| Compound | Space group | Theory | Result |
|---|---|---|---|
| Ba$_4$GdMn$_3$O$_{12}$ | R$\bar{3}$m, rhombohedral | r2SCAN+U | mean Bader basin volume V$_{Bader}$ of Ba 22.7 Å3; mean Bader basin volume V$_{Bader}$ of Gd 13.3 Å3; mean Bader basin volume V$_{Bader}$ of Mn 6.5 Å3; mean Bader basin volume V$_{Bader}$ of O 13.0 Å3 |
| Sr3Al2SnSi | Imm2 | DFT-r2SCAN | mean Bader basin volume V$_{Bader}$ of Sr 22.2 Å3; mean Bader basin volume V$_{Bader}$ of Al 23.0 Å3; mean Bader basin volume V$_{Bader}$ of Sn 50.8 Å3; mean Bader basin volume V$_{Bader}$ of Si 46.4 Å3 |
| Eu$_3$Mg$_5$Ge$_5$ | Pnma, orthorhombic | DFT-r2SCAN | mean Bader basin volume V$_{Bader}$ of Eu 22.1 Å3; mean Bader basin volume V$_{Bader}$ of Mg 7.3 Å3; mean Bader basin volume V$_{Bader}$ of Ge 38.8 Å3 |
| ScFeGe | Pnma, orthorhombic | DFT-r2SCAN | mean Bader basin volume V$_{Bader}$ of Sc 11.1 Å3; mean Bader basin volume V$_{Bader}$ of Fe 15.0 Å3; mean Bader basin volume V$_{Bader}$ of Ge 22.8 Å3 |
| CuZnP | P3m1 | DFT-r2SCAN | mean Bader basin volume V$_{Bader}$ of Cu 12.5 Å3; mean Bader basin volume V$_{Bader}$ of Zn 13.5 Å3; mean Bader basin volume V$_{Bader}$ of P 20.5 Å3 |
| Tl$_2$Cu$_3$(AsF$_6$)F$_6$ | R$\bar{3}$m, rhombohedral | r2SCAN+U+rVV10 | mean Bader basin volume V$_{Bader}$ of Tl 33.3 Å3; mean Bader basin volume V$_{Bader}$ of Cu 10.7 Å3; mean Bader basin volume V$_{Bader}$ of As 5.0 Å3; mean Bader basin volume V$_{Bader}$ of F 14.2 Å3 |
| Ag$_3$GaAl$_3$ | P6$_3$/m, hexagonal | DFT-r2SCAN | mean Bader basin volume V$_{Bader}$ of Ag 19.5 Å3; mean Bader basin volume V$_{Bader}$ of Ga 17.0 Å3; mean Bader basin volume V$_{Bader}$ of Al 13.7 Å3 |
| NaNdP2S6 | P-1 | DFT-r2SCAN | mean Bader basin volume V$_{Bader}$ of Na 10.5 Å3; mean Bader basin volume V$_{Bader}$ of Nd 19.0 Å3; mean Bader basin volume V$_{Bader}$ of P 10.7 Å3; mean Bader basin volume V$_{Bader}$ of S 30.9 Å3 |
| CaScZrIr$_2$ | I$\bar{4}$m2, tetragonal | DFT-r2SCAN | mean Bader basin volume V$_{Bader}$ of Ca 14.7 Å3; mean Bader basin volume V$_{Bader}$ of Sc 11.4 Å3; mean Bader basin volume V$_{Bader}$ of Zr 16.2 Å3; mean Bader basin volume V$_{Bader}$ of Ir 33.8 Å3 |
| HoNa₃O₇Si₂ | P6₃/m | DFT-r2SCAN | mean Bader basin volume V$_{Bader}$ of Na 9.2 Å3; mean Bader basin volume V$_{Bader}$ of Ho 13.3 Å3; mean Bader basin volume V$_{Bader}$ of Si 2.8 Å3; mean Bader basin volume V$_{Bader}$ of O 17.9 Å3 |
| Mg$_2$Ti$_4$CN | P$\bar{3}$m1, trigonal | DFT-r2SCAN | mean Bader basin volume V$_{Bader}$ of Mg 9.8 Å3; mean Bader basin volume V$_{Bader}$ of Ti 17.8 Å3; mean Bader basin volume V$_{Bader}$ of C 17.3 Å3; mean Bader basin volume V$_{Bader}$ of N 12.1 Å3 |
| C$_{18}$H$_{30}$N$_4$O$_8$S$_2$ | P$\bar{1}$, triclinic | r2SCAN+rVV10 | mean Bader basin volume V$_{Bader}$ of C 8.1 Å3; mean Bader basin volume V$_{Bader}$ of H 5.9 Å3; mean Bader basin volume V$_{Bader}$ of O 17.4 Å3; mean Bader basin volume V$_{Bader}$ of N 11.9 Å3; mean Bader basin volume V$_{Bader}$ of S 16.6 Å3 |
| Sr$_2$CoPtN | P4/mmm, tetragonal | DFT-r2SCAN | mean Bader basin volume V$_{Bader}$ of Sr 17.7 Å3; mean Bader basin volume V$_{Bader}$ of Co 17.6 Å3; mean Bader basin volume V$_{Bader}$ of Pt 33.8 Å3; mean Bader basin volume V$_{Bader}$ of N 14.1 Å3 |
| La2Ru3Si | R-3m | DFT-r2SCAN | mean Bader basin volume V$_{Bader}$ of La 19.3 Å3; mean Bader basin volume V$_{Bader}$ of Ru 19.0 Å3; mean Bader basin volume V$_{Bader}$ of Si 15.0 Å3 |
| Li$_2$PaNpO$_6$ | R$\bar{3}$, rhombohedral | DFT-r2SCAN | mean Bader basin volume V$_{Bader}$ of Li 3.3 Å3; mean Bader basin volume V$_{Bader}$ of Pa 15.8 Å3; mean Bader basin volume V$_{Bader}$ of Np 15.0 Å3; mean Bader basin volume V$_{Bader}$ of O 15.3 Å3 |
| Sr$_6$GeN$_2$ | C2/m, monoclinic | r2SCAN+rVV10 | mean Bader basin volume V$_{Bader}$ of Sr 25.9 Å3; mean Bader basin volume V$_{Bader}$ of Ge 62.8 Å3; mean Bader basin volume V$_{Bader}$ of N 24.8 Å3 |